Simulation summary

formula; symmetry; case; theory; remark; result
Cd3S2Te; Imm2; (010) slab, 6.4-Å-thick slab; hybrid DFT (HSE06); -; calculated smallest direct gap 1.936 eV
ordered TaW4.5Mo0.5; P-3m1; -; EAM (force field); -; lowest optical phonon at the zone centre (negative if imaginary) 79.00 cm⁻¹
Ge3N4; I4_1/amd; Co dopant on a Ge site (CoGe) (4-fold site), substituted fraction x = 1/12; DFT (PBEsol); doubtful: the moment doesn't fit the electron count, so bands are partly filled on this k-mesh; "net spin moment of the cell 1.868 μB; largest spin moment on one atom 1.432 μB"
SnPt2S6; C2/m; -; rev-vdW-DF2; -; energy of formation -0.5 eV/atom
Cr8Ru5; -; slab cut parallel to the (10-11) plane, ca. 8 Å thick; hybrid DFT (HSE06); -; density of states within about 0.2 eV of the Fermi level 0.722 states/eV per atom
HfS; I4_1md; -; r²SCAN+D3(BJ); -; volume 17 Å³/atom
V3GaC; Cmcm; -; DFT (PBEsol); -; elastic Debye temperature 557.4 K
YGaSe2; R-3m; -; hybrid DFT (HSE06); -; calculated smallest direct gap 2.025 eV